Calculated properties

## hexagonal ZrAuAl (space group P63mc)
DFT-PBEsol results
ρλ figure of merit for basal-plane transport: 33.54 10⁻¹⁶ Ω m²
ρ0 × λ (∥ c): 37.64 10⁻¹⁶ Ω m²
Poisson's ratio (Hill): 0.263
speed of sound (longitudinal, polycrystalline): 4.883 km/s
polycrystalline transverse sound velocity: 2.771 km/s
Debye temperature derived from elastic moduli: 348.0 K

## tetragonal Sr3STe2 (space group I4/mmm)
DFT-r2SCAN results
remark: doubtful
me*: 0.37 mₑ

## SiCO4 (space group P1)
DFT-PBEsol results
formation enthalpy: -1.87 eV/atom

## MgZr2Rh (space group P4mm)
DFT-PBEsol results
C13: 70.97 GPa
C33: 123.0 GPa
C44: 69.16 GPa
direction-averaged Drude plasma frequency: 3.552 eV
ωp (basal plane): 3.749 eV
Drude plasma frequency for light polarized along c: 3.121 eV

## orthorhombic P2O (space group Pnma)
rVV10 results
cell volume per atom: 16.0 Å3/atom

## VRhSb (space group F-43m), at 5 GPa
DFT (LDA) results
net spin moment: 0.33 Bohr magnetons per atom

## monoclinic FePTe (space group P21/c), on the lattice of FeAsTe
PBE0 results
remark: without LO-TO splitting
maximum zone-center phonon frequency (no LO-TO splitting): 402 cm⁻¹

## tetragonal ordered In0.5Al0.5Te (space group I4/mcm)
DFT-PBEsol results
density: 5.700 g/cm^3
average nearest-neighbor distance ⟨dNN⟩: 2.822 Å
unit-cell parameter a: 8.324 Å
c-axis length: 6.676 Å
⟨d⟩ from the Te site to its 2 NNs: 2.649 Å

## monoclinic Bi4Te4I3Cl (space group Cm)
SCAN0 results
theoretical energy gap: 2.26 eV

## tetragonal AgMn2InTe4 (space group I-42m), +0.75% biaxial strain in the (001) plane
DFT-PBEsol results
lowest zone-center optical phonon frequency (negative if imaginary): 36.09 cm⁻¹

## Ca2AuN (space group R-3m)
DFT-HSE06 results
me*: 0.20 mₑ

## rhombohedral LaNiCuGa (space group R3m), +3% uniaxial strain along [1-100], other dimensions held
r2SCAN+rVV10 results
density of states within about 0.2 eV of the Fermi energy: 0.672 states/eV per atom
average vF: 4.020 10⁵ m/s
strain energy: 8.043 meV/atom
uniaxial stress (+ tensile, − compressive): 4.406 GPa